Calculated properties

According to Boltzmann equation in r2SCAN+rVV10, ZnAl2GeSb4 (I-4) (temperature: 300) has a r²SCAN+rVV10 κ_l,avg at T = 300 K of 27.4 W/(m·K), a lattice thermal conductivity along the least conductive direction at 300 K (BTE, r2SCAN) of 25.16 W/(m·K), a r2SCAN Boltzmann-transport lattice thermal conductivity anisotropy (highest/lowest direction) at 300 K of 1.13, a r2SCAN BTE mode-averaged phonon linewidth normalized by frequency at 300 K of 0.58 % and a wave-like tunneling fraction of the lattice thermal conductivity at 300 K from the Boltzmann transport equation with r2SCAN of 0.23 %.
According to Boltzmann equation in r2SCAN+rVV10, CaCo2SiO6 (C2/m) (temperature: 300) has a r²SCAN+rVV10 κ_l,avg at T = 300 K of 28.1 W/(m·K), a lattice thermal conductivity along the least conductive direction at 300 K (BTE, r2SCAN) of 8.85 W/(m·K), a r2SCAN Boltzmann-transport lattice thermal conductivity anisotropy (highest/lowest direction) at 300 K of 4.40, a r2SCAN BTE mode-averaged phonon linewidth normalized by frequency at 300 K of 0.59 % and a wave-like tunneling fraction of the lattice thermal conductivity at 300 K from the Boltzmann transport equation with r2SCAN of 1.21 %.
At the Boltzmann equation in r2SCAN+rVV10 level, SnReO3 (R-3) (temperature: 300) shows a r²SCAN+rVV10 κ_l,avg at T = 300 K of 10.3 W/(m·K), a lattice thermal conductivity along the least conductive direction at 300 K (BTE, r2SCAN) of 3.24 W/(m·K), a r2SCAN Boltzmann-transport lattice thermal conductivity anisotropy (highest/lowest direction) at 300 K of 4.27, a r2SCAN BTE mode-averaged phonon linewidth normalized by frequency at 300 K of 0.80 % and a wave-like tunneling fraction of the lattice thermal conductivity at 300 K from the Boltzmann transport equation with r2SCAN of 1.00 %.
At the Boltzmann equation in r2SCAN+rVV10 level, trigonal Cu₃ZrTeI₅ (P3₁, #144) (temperature: 300) shows a r²SCAN+rVV10 κ_l,avg at T = 300 K of 0.53 W/(m·K), a lattice thermal conductivity along the least conductive direction at 300 K (BTE, r2SCAN) of 0.40 W/(m·K), a r2SCAN Boltzmann-transport lattice thermal conductivity anisotropy (highest/lowest direction) at 300 K of 2.04, a r2SCAN BTE mode-averaged phonon linewidth normalized by frequency at 300 K of 5.81 % and a wave-like tunneling fraction of the lattice thermal conductivity at 300 K from the Boltzmann transport equation with r2SCAN of 25.93 %.